DFT (r2SCAN) predicts that Y₇As₃ [P6₃mc] has a maximum local moment m_max of 0.12 μ_B, a magnetisation μ_0M of 0.05 T, a magnitude of the spin polarisation P at the Fermi energy of 45 % and an E(lowest non-FM order) − E(FM) of 25 meV per magnetic atom.
r2SCAN+U gives AcNiO₂F [I4/mcm] a maximum local moment m_max of 1.64 μ_B, a magnetisation μ_0M of 0.00 T and an E(lowest non-FM order) − E(FM) of -113 meV per magnetic atom.
r2SCAN+U+rVV10 predicts that MnI2 [Pbcn] has a maximum local moment m_max of 4.60 μ_B, a magnetisation μ_0M of 0.00 T and an E(lowest non-FM order) − E(FM) of -25 meV per magnetic atom. In the lab, MnI2 (hexagonal, P-3m1) shows an ordered moment of 4.6 μB (for Mn, neutron diffraction).
r2SCAN+U+rVV10 gives ilmenite-type manganese metastannate [R-3] a maximum local moment m_max of 4.20 μ_B, a magnetisation μ_0M of 0.00 T and an E(lowest non-FM order) − E(FM) of -13 meV per magnetic atom.
DFT (r2SCAN) predicts that CrCl3 [P63/mcm] has a maximum local moment m_max of 2.64 μ_B, a magnetisation μ_0M of 0.00 T and an E(lowest non-FM order) − E(FM) of -65 meV per magnetic atom. As measured, CrCl3 (phase not stated) has a saturation magnetisation of 0.387 T. As measured, CrCl3 (vacancy-ordered CdCl2 type) has an ordered moment of 3 μB (for Cr).
DFT (r2SCAN) gives CaFe₂B₆ [Immm] a maximum local moment m_max of 1.44 μ_B, a magnetisation μ_0M of 0.00 T, a magnitude of the spin polarisation P at the Fermi energy of 0.0 % and an E(lowest non-FM order) − E(FM) of -66 meV per magnetic atom.
r2SCAN+U gives La₄CuCoO₈ [C2/m] (remark: the magnetic order is undecided) a maximum local moment m_max of 2.41 μ_B, a magnetisation μ_0M of 0.00 T and an E(lowest non-FM order) − E(FM) of 0.0 meV per magnetic atom.
r2SCAN+U gives CuCrF₅ [C2/c] (remark: the magnetic order is undecided) a maximum local moment m_max of 2.36 μ_B, a magnetisation μ_0M of 0.00 T and an E(lowest non-FM order) − E(FM) of -20 meV per magnetic atom.